First-principles data

* gas-phase dissociative ionization e⁻ + SnH3(SMe) → SnH2(SMe) + H⁺ + 2 e⁻: B2GP-PLYP-D3(BJ)//ωB97X-D3(BJ) (remark: not checked against measurements) thermodynamic threshold energy at 0 K 16.58 eV